Relaxed structures from a DFT study of interstitial Si at the 90° Shockley partial in Si (Fd-3m)

They can include metastable forms and reference structures, such as a clean host or a free molecule. Learned potentials proposed many of the starting structures, and made any amorphous part.

The defect in the dipole's cell (Si577), relaxed in r2SCAN:
577
Lattice="18.8433 -18.9121 -0.0004 21.0148 18.9121 -0.0003 0 0 15.3992" pbc="T T T"
Si 16.456 -12.991 0.03
Si 23.084 -12.994 0.044
Si 18.671 -12.206 0.031
Si 25.255 -12.161 0.043
Si 11.922 -9.864 0.02
Si 25.217 -9.829 0.001
Si 7.476 -6.666 0.042
Si 9.704 -5.794 0.04
Si 35.354 2.767 0.049
Si 30.72 3.291 0.019
Si 30.716 5.741 0.025
Si 32.942 6.644 0.026
Si 26.254 9.05 0.006
Si 28.495 9.844 0.024
Si 21.755 12.21 0.021
Si 17.337 13.007 0.009
Si 23.972 12.994 0.036
Si 17.244 15.359 0.034
Si 21.015 -16.153 0.083
Si 16.558 -15.351 0.058
Si 9.695 -3.377 0.063
Si 5.073 -2.751 0.093
Si 37.932 -0.391 0.114
Si 35.655 0.41 0.105
Si 8.65 2.9 0.128
Si 4.346 3.567 0.093
Si 23.877 15.354 0.069
Si 19.421 16.165 0.056
Si 4.754 -0.394 0.243
Si 2.502 0.403 0.161
Si 9.099 0.622 0.525
Si 30.806 -0.216 1.191
Si 11.362 0.633 1.429
Si 15.73 -0.395 1.71
Si 13.142 -3.476 1.828
Si 15.439 -2.742 1.833
Si 28.654 -0.602 1.825
Si 22.335 -0.388 1.841
Si 17.987 0.397 1.789
Si 24.569 0.411 1.847
Si 18.275 2.746 1.834
Si 11.776 2.916 1.79
Si 13.989 3.602 1.813
Si 15.287 -9.843 1.923
Si 21.938 -9.85 1.926
Si 28.518 -9.79 1.881
Si 17.518 -9.059 1.918
Si 10.81 -9.036 1.948
Si 24.132 -9.046 1.923
Si 30.729 -6.779 1.882
Si 17.545 -6.696 1.885
Si 24.137 -6.706 1.895
Si 13.078 -5.858 1.879
Si 19.775 -5.906 1.887
Si 26.342 -5.945 1.881
Si 32.878 -5.888 1.898
Si 26.375 -3.612 1.868
Si 19.873 -3.546 1.859
Si 32.791 -3.517 1.911
Si 28.591 -2.945 1.871
Si 22.102 -2.742 1.869
Si 24.939 2.75 1.876
Si 27.245 3.481 1.886
Si 20.511 3.551 1.858
Si 14.051 5.941 1.851
Si 20.626 5.91 1.881
Si 27.328 5.858 1.909
Si 29.595 6.601 1.944
Si 16.255 6.715 1.867
Si 22.86 6.699 1.897
Si 9.688 6.806 1.87
Si 29.61 9.013 1.947
Si 16.275 9.061 1.891
Si 22.897 9.061 1.919
Si 11.904 9.816 1.878
Si 25.13 9.842 1.933
Si 18.474 9.859 1.907
Si 18.439 12.213 1.931
Si 20.639 13.003 1.946
Si 17.7 -16.142 1.988
Si 19.898 -15.351 1.997
Si 13.086 -13.017 1.959
Si 19.787 -12.996 1.961
Si 15.317 -12.214 1.951
Si 21.984 -12.202 1.962
Si 10.823 -6.629 1.953
Si 6.321 -5.893 1.97
Si 6.251 -3.52 2.005
Si 34.976 -2.758 1.962
Si 8.469 -2.652 2.021
Si 39.024 0.41 2.031
Si 31.942 2.684 2.029
Si 5.447 2.769 2.027
Si 34.187 3.524 1.976
Si 7.573 3.665 2.04
Si 7.511 5.996 1.974
Si 25.109 12.213 1.957
Si 20.539 15.359 1.975
Si 22.738 16.15 1.996
Si 1.42 -0.401 2.065
Si 34.649 -0.417 2.078
Si 5.825 0.422 2.188
Si 8.099 -0.312 2.382
Si 32.438 0.405 2.578
Si 12.37 -0.304 3.426
Si 14.66 0.408 3.609
Si 12.02 -2.647 3.743
Si 19.05 -0.399 3.732
Si 14.992 2.753 3.731
Si 10.775 3.764 3.74
Si 18.634 -9.843 3.848
Si 14.163 -9.053 3.844
Si 20.847 -9.051 3.847
Si 27.419 -9.046 3.811
Si 14.189 -6.671 3.809
Si 20.869 -6.694 3.817
Si 27.414 -6.727 3.807
Si 29.635 -6.051 3.803
Si 16.442 -5.904 3.805
Si 23.08 -5.893 3.819
Si 29.634 -3.747 3.802
Si 16.537 -3.541 3.768
Si 23.169 -3.539 3.797
Si 18.794 -2.752 3.781
Si 25.386 -2.752 3.797
Si 25.608 -0.398 3.775
Si 27.847 0.346 3.781
Si 21.295 0.411 3.771
Si 28.349 2.673 3.822
Si 21.591 2.76 3.787
Si 17.213 3.544 3.76
Si 23.853 3.55 3.807
Si 17.319 5.902 3.788
Si 23.963 5.911 3.823
Si 10.78 6.07 3.783
Si 12.998 6.749 3.782
Si 19.535 6.701 3.806
Si 26.221 6.672 3.839
Si 12.999 9.069 3.802
Si 19.569 9.059 3.828
Si 21.786 9.849 3.844
Si 15.186 9.871 3.805
Si 15.147 12.217 3.818
Si 21.019 -16.152 3.927
Si 16.565 -15.347 3.907
Si 16.46 -12.989 3.88
Si 23.087 -12.991 3.892
Si 18.674 -12.202 3.88
Si 25.258 -12.156 3.892
Si 11.924 -9.856 3.873
Si 25.223 -9.823 3.852
Si 7.476 -6.665 3.89
Si 9.703 -5.793 3.889
Si 9.695 -3.376 3.912
Si 5.075 -2.752 3.939
Si 31.758 -2.848 3.918
Si 35.367 2.76 3.91
Si 30.702 3.377 3.924
Si 4.349 3.569 3.94
Si 30.706 5.792 3.893
Si 32.943 6.656 3.885
Si 26.253 9.051 3.857
Si 28.494 9.846 3.873
Si 21.756 12.209 3.867
Si 17.337 13.007 3.855
Si 23.973 12.994 3.884
Si 17.238 15.357 3.888
Si 23.879 15.354 3.914
Si 19.42 16.161 3.898
Si 37.977 -0.391 3.963
Si 2.509 0.404 3.99
Si 35.723 0.405 3.986
Si 8.65 2.9 3.978
Si 4.758 -0.394 4.08
Si 31.309 -0.595 4.426
Si 9.097 0.622 4.375
Si 11.358 0.633 5.279
Si 29.076 -0.594 5.5
Si 15.729 -0.394 5.564
Si 17.986 0.399 5.646
Si 11.775 2.915 5.639
Si 28.519 -9.79 5.732
Si 30.734 -6.776 5.734
Si 17.551 -6.691 5.735
Si 24.16 -6.689 5.745
Si 13.078 -5.855 5.729
Si 19.782 -5.9 5.738
Si 26.365 -5.916 5.731
Si 26.424 -3.577 5.719
Si 13.14 -3.474 5.678
Si 19.884 -3.541 5.711
Si 28.644 -2.89 5.711
Si 15.436 -2.74 5.684
Si 22.118 -2.736 5.723
Si 22.37 -0.384 5.7
Si 24.618 0.41 5.722
Si 18.275 2.748 5.685
Si 24.955 2.754 5.732
Si 13.988 3.603 5.663
Si 20.511 3.552 5.712
Si 14.051 5.942 5.701
Si 20.625 5.911 5.731
Si 16.253 6.719 5.709
Si 9.687 6.805 5.72
Si 16.273 9.067 5.728
Si 11.901 9.819 5.728
Si 17.716 -16.138 5.833
Si 19.909 -15.344 5.844
Si 13.099 -13.014 5.809
Si 19.796 -12.989 5.809
Si 15.325 -12.206 5.8
Si 21.991 -12.194 5.811
Si 15.294 -9.837 5.772
Si 21.948 -9.84 5.775
Si 17.524 -9.053 5.768
Si 10.811 -9.027 5.8
Si 24.143 -9.032 5.773
Si 10.823 -6.623 5.804
Si 32.918 -5.975 5.771
Si 6.32 -5.892 5.819
Si 32.868 -3.648 5.805
Si 35.001 -2.76 5.824
Si 27.259 3.49 5.76
Si 34.193 3.528 5.828
Si 27.33 5.867 5.77
Si 7.51 5.996 5.823
Si 29.59 6.633 5.809
Si 22.86 6.7 5.75
Si 29.606 9.034 5.803
Si 22.896 9.062 5.769
Si 25.13 9.842 5.785
Si 18.476 9.856 5.753
Si 18.442 12.208 5.775
Si 25.108 12.213 5.807
Si 20.642 13 5.792
Si 20.543 15.355 5.818
Si 22.742 16.148 5.84
Si 6.25 -3.519 5.853
Si 8.468 -2.651 5.87
Si 1.457 -0.399 5.904
Si 34.687 -0.406 5.936
Si 39.083 0.418 5.863
Si 31.972 2.66 5.853
Si 5.445 2.769 5.876
Si 7.571 3.664 5.89
Si 5.819 0.421 6.035
Si 8.094 -0.312 6.23
Si 32.425 0.333 6.168
Si 12.364 -0.303 7.276
Si 14.653 0.41 7.458
Si 29.66 -3.722 7.649
Si 16.538 -3.537 7.616
Si 23.203 -3.523 7.644
Si 18.796 -2.748 7.628
Si 25.426 -2.724 7.641
Si 12.018 -2.646 7.594
Si 19.062 -0.396 7.582
Si 25.792 -0.385 7.586
Si 28.137 0.284 7.563
Si 21.315 0.41 7.622
Si 14.99 2.754 7.581
Si 21.598 2.761 7.638
Si 17.209 3.549 7.607
Si 10.773 3.762 7.59
Si 17.317 5.907 7.634
Si 10.779 6.067 7.632
Si 12.996 6.748 7.631
Si 16.473 -12.98 7.727
Si 23.09 -12.988 7.742
Si 18.684 -12.194 7.729
Si 25.26 -12.152 7.742
Si 11.931 -9.847 7.721
Si 18.643 -9.835 7.697
Si 25.227 -9.817 7.701
Si 14.168 -9.046 7.693
Si 20.856 -9.042 7.696
Si 27.422 -9.037 7.66
Si 7.472 -6.657 7.743
Si 14.192 -6.666 7.658
Si 20.883 -6.684 7.665
Si 27.425 -6.716 7.657
Si 29.642 -6.03 7.653
Si 16.444 -5.9 7.654
Si 23.097 -5.879 7.666
Si 9.702 -5.79 7.74
Si 31.806 -2.877 7.738
Si 28.411 2.649 7.661
Si 35.395 2.766 7.749
Si 30.742 3.394 7.742
Si 23.862 3.548 7.659
Si 30.725 5.803 7.731
Si 23.965 5.91 7.676
Si 19.534 6.703 7.656
Si 26.221 6.672 7.697
Si 32.957 6.668 7.731
Si 13 9.068 7.652
Si 19.569 9.06 7.677
Si 26.252 9.053 7.712
Si 15.2 9.836 7.666
Si 21.785 9.85 7.694
Si 28.49 9.857 7.728
Si 15.176 12.166 7.687
Si 21.756 12.209 7.717
Si 17.352 12.995 7.706
Si 23.973 12.995 7.734
Si 17.266 15.344 7.734
Si 19.442 16.157 7.748
Si 21.021 -16.15 7.778
Si 16.583 -15.338 7.752
Si 9.692 -3.374 7.763
Si 5.075 -2.752 7.789
Si 38.052 -0.389 7.785
Si 2.514 0.406 7.846
Si 35.838 0.423 7.782
Si 8.647 2.899 7.828
Si 4.35 3.571 7.791
Si 23.879 15.354 7.763
Si 4.76 -0.394 7.935
Si 31.398 -0.592 8.048
Si 9.09 0.62 8.227
Si 11.353 0.632 9.13
Si 15.725 -0.393 9.409
Si 13.139 -3.473 9.528
Si 15.436 -2.739 9.533
Si 29.263 -0.573 9.475
Si 22.429 -0.387 9.53
Si 17.979 0.403 9.486
Si 24.709 0.394 9.531
Si 18.272 2.753 9.533
Si 11.773 2.913 9.49
Si 13.985 3.602 9.513
Si 15.337 -12.196 9.647
Si 15.301 -9.829 9.62
Si 21.952 -9.835 9.625
Si 28.519 -9.792 9.579
Si 10.812 -9.027 9.648
Si 17.53 -9.047 9.616
Si 24.148 -9.024 9.621
Si 30.735 -6.774 9.581
Si 17.556 -6.686 9.583
Si 24.171 -6.678 9.594
Si 32.926 -5.989 9.613
Si 13.079 -5.854 9.578
Si 19.786 -5.895 9.583
Si 26.377 -5.894 9.578
Si 32.877 -3.667 9.64
Si 19.889 -3.537 9.553
Si 26.457 -3.549 9.567
Si 28.683 -2.852 9.568
Si 22.124 -2.733 9.559
Si 24.978 2.743 9.575
Si 32.015 2.672 9.648
Si 27.284 3.459 9.593
Si 20.509 3.555 9.558
Si 27.343 5.846 9.613
Si 14.05 5.941 9.551
Si 20.623 5.914 9.581
Si 29.597 6.63 9.647
Si 16.256 6.706 9.566
Si 22.857 6.703 9.599
Si 9.686 6.804 9.569
Si 16.282 9.048 9.589
Si 29.608 9.032 9.65
Si 22.894 9.065 9.62
Si 11.901 9.821 9.577
Si 25.127 9.845 9.636
Si 18.479 9.851 9.606
Si 18.449 12.203 9.629
Si 20.647 13 9.645
Si 17.718 -16.137 9.685
Si 19.91 -15.342 9.696
Si 13.116 -13.001 9.654
Si 19.798 -12.987 9.66
Si 21.993 -12.19 9.661
Si 10.823 -6.623 9.653
Si 6.318 -5.891 9.674
Si 6.246 -3.518 9.707
Si 35.013 -2.771 9.655
Si 8.465 -2.651 9.723
Si 34.833 -0.405 9.703
Si 32.649 0.376 9.672
Si 39.086 0.419 9.725
Si 5.443 2.768 9.728
Si 34.219 3.546 9.665
Si 7.57 3.663 9.74
Si 7.509 5.995 9.673
Si 25.106 12.216 9.659
Si 20.553 15.355 9.672
Si 22.748 16.15 9.694
Si 1.459 -0.398 9.764
Si 5.813 0.421 9.893
Si 8.089 -0.312 10.085
Si 12.365 -0.303 11.126
Si 14.655 0.409 11.307
Si 12.018 -2.647 11.444
Si 31.411 -0.516 11.352
Si 19.061 -0.396 11.411
Si 28.119 0.277 11.406
Si 21.314 0.409 11.433
Si 14.99 2.753 11.431
Si 10.772 3.762 11.44
Si 18.639 -9.838 11.546
Si 25.225 -9.82 11.549
Si 14.169 -9.047 11.541
Si 20.852 -9.046 11.544
Si 27.421 -9.04 11.506
Si 14.192 -6.667 11.507
Si 20.877 -6.688 11.512
Si 27.423 -6.718 11.501
Si 29.642 -6.029 11.503
Si 16.445 -5.901 11.502
Si 23.089 -5.885 11.512
Si 29.663 -3.721 11.5
Si 16.54 -3.538 11.463
Si 23.186 -3.528 11.485
Si 31.801 -2.833 11.529
Si 18.798 -2.748 11.471
Si 25.402 -2.73 11.478
Si 25.77 -0.388 11.471
Si 28.414 2.641 11.522
Si 21.598 2.76 11.478
Si 17.21 3.547 11.461
Si 23.863 3.545 11.492
Si 17.317 5.904 11.493
Si 23.966 5.908 11.518
Si 10.778 6.067 11.482
Si 12.996 6.747 11.481
Si 19.533 6.702 11.508
Si 26.224 6.667 11.534
Si 12.998 9.068 11.501
Si 19.568 9.06 11.533
Si 15.199 9.831 11.518
Si 21.784 9.851 11.547
Si 15.176 12.161 11.533
Si 21.016 -16.151 11.633
Si 16.579 -15.34 11.604
Si 16.47 -12.982 11.577
Si 23.087 -12.99 11.593
Si 18.682 -12.197 11.58
Si 25.258 -12.154 11.591
Si 11.931 -9.85 11.568
Si 7.474 -6.664 11.594
Si 9.702 -5.792 11.591
Si 9.692 -3.375 11.613
Si 5.072 -2.751 11.644
Si 38.04 -0.388 11.65
Si 35.822 0.419 11.644
Si 35.389 2.766 11.597
Si 30.747 3.375 11.555
Si 4.347 3.569 11.643
Si 30.728 5.788 11.562
Si 32.957 6.665 11.573
Si 26.254 9.049 11.557
Si 28.494 9.847 11.578
Si 21.755 12.211 11.572
Si 17.351 12.994 11.555
Si 23.971 12.996 11.588
Si 17.267 15.343 11.574
Si 23.877 15.356 11.62
Si 19.442 16.158 11.599
Si 2.498 0.404 11.713
Si 8.648 2.899 11.678
Si 4.751 -0.393 11.795
Si 9.092 0.621 12.077
Si 11.356 0.632 12.981
Si 32.534 0.383 13.194
Si 15.732 -0.395 13.255
Si 17.991 0.398 13.33
Si 24.601 0.407 13.348
Si 11.774 2.914 13.34
Si 28.516 -9.791 13.428
Si 30.728 -6.777 13.429
Si 17.55 -6.691 13.432
Si 24.132 -6.716 13.442
Si 26.331 -5.959 13.425
Si 13.079 -5.858 13.428
Si 19.781 -5.901 13.432
Si 32.874 -3.657 13.432
Si 26.346 -3.634 13.406
Si 13.141 -3.476 13.377
Si 19.881 -3.542 13.402
Si 28.547 -2.983 13.407
Si 15.439 -2.741 13.381
Si 22.113 -2.738 13.406
Si 28.892 -0.692 13.434
Si 22.358 -0.386 13.366
Si 18.276 2.747 13.382
Si 24.953 2.746 13.42
Si 27.262 3.471 13.427
Si 13.987 3.602 13.363
Si 20.512 3.551 13.403
Si 14.05 5.941 13.401
Si 20.626 5.91 13.43
Si 16.254 6.714 13.422
Si 22.86 6.699 13.445
Si 9.686 6.804 13.418
Si 16.275 9.061 13.45
Si 11.899 9.818 13.427
Si 17.704 -16.142 13.541
Si 19.9 -15.351 13.55
Si 13.102 -13.006 13.501
Si 19.788 -12.997 13.512
Si 15.328 -12.204 13.497
Si 21.983 -12.204 13.512
Si 21.935 -9.854 13.475
Si 15.295 -9.836 13.47
Si 17.524 -9.053 13.466
Si 24.128 -9.053 13.471
Si 10.811 -9.035 13.497
Si 10.823 -6.628 13.503
Si 32.916 -5.985 13.45
Si 6.319 -5.892 13.523
Si 35.007 -2.774 13.495
Si 34.72 -0.422 13.521
Si 31.984 2.67 13.474
Si 34.199 3.541 13.511
Si 27.335 5.851 13.458
Si 7.509 5.995 13.522
Si 29.601 6.599 13.493
Si 29.611 9.012 13.501
Si 22.896 9.062 13.469
Si 25.129 9.842 13.483
Si 18.475 9.856 13.46
Si 18.441 12.21 13.484
Si 25.108 12.213 13.508
Si 20.64 13.003 13.5
Si 20.541 15.359 13.529
Si 6.249 -3.519 13.558
Si 8.467 -2.651 13.573
Si 1.431 -0.4 13.632
Si 39.042 0.411 13.604
Si 5.444 2.768 13.578
Si 7.57 3.664 13.59
Si 22.739 16.15 13.55
Si 5.817 0.421 13.744
Si 8.093 -0.312 13.935
Si 31.019 -0.734 14.442
Si 12.371 -0.304 14.975
Si 14.661 0.408 15.155
Si 29.583 -3.767 15.335
Si 16.537 -3.542 15.314
Si 23.154 -3.547 15.344
Si 31.707 -2.875 15.295
Si 18.795 -2.753 15.324
Si 25.366 -2.766 15.336
Si 12.021 -2.647 15.293
Si 19.052 -0.4 15.27
Si 25.559 -0.411 15.3
Si 27.79 0.298 15.258
Si 21.298 0.41 15.297
Si 14.992 2.752 15.28
Si 21.592 2.759 15.33
Si 17.213 3.544 15.309
Si 23.853 3.548 15.344
Si 10.774 3.765 15.29
Si 17.319 5.901 15.341
Si 10.78 6.07 15.331
Si 12.998 6.748 15.331
Si 18.63 -9.847 15.397
Si 14.161 -9.057 15.392
Si 20.843 -9.056 15.395
Si 27.413 -9.055 15.359
Si 14.188 -6.675 15.358
Si 20.862 -6.699 15.365
Si 27.4 -6.738 15.352
Si 29.622 -6.069 15.359
Si 16.441 -5.906 15.353
Si 23.072 -5.901 15.364
Si 28.343 2.623 15.359
Si 23.964 5.909 15.369
Si 19.535 6.701 15.357
Si 26.221 6.671 15.382
Si 12.998 9.069 15.35
Si 19.569 9.059 15.381
Si 21.785 9.85 15.395
Si 15.188 9.862 15.375
Si 15.152 12.204 15.397
